DFT-r2SCAN gives orthorhombic GeMnTi6 in Pmmn, No. 59 a formation energy from the elements of -0.18 eV atom⁻¹.
DFT-r2SCAN gives V8WGe in P2/m a formation energy from the elements of -0.13 eV atom⁻¹.